Simulation summary

Task: estimate the r2SCAN on HSE06 geometries result for a Na substitutional on Zn paired with an Ag substitutional on Zn (Na_Zn–Ag_Zn) in B4 ZnO (charge -1, spin 1/2, about Cs symmetry, nucleus: Zn with 4 O at 1.92 to 1.98 Å, 3.11 Å from the atom with the most spin, mean of 2 alike) (remark: sensitive to the k-mesh).
Answer: quadrupole coupling eQVzz/h of ⁶⁷Zn -10.9 MHz and net spin on the atom (in its Voronoi cell) 0.005 electrons